DFT results

DFT (PBEsol) run on AuAg9In2 [Cmmm] finished: cell volume per atom = 17.4 A^3/atom